Computed values

vdW-DF2 predicts that SiH2(NEt2)2 adsorbed on bare W(110) (adsorbed without dissociation, 0.67/nm²) (remark: at best metastable, as a reacted form is lower in r2SCAN+rVV10) has a d_min(Si_ads-W_surf) of 2.62 Å.
r²SCAN+rVV10 predicts that SiH4 adsorbed on bare tetragonal W2N(001), of the β-Mo2N type (coverage 0.68 per nm², reacted: split into SiH (on W) and 3 × H (on W), 3 Si-H bonds opened) (remark: the surface is metastable, as it has a lower form) has a d_min(Si_ads-W_surf) of 2.50 Å and a d_min(H_ads-W_surf) of 1.75 Å.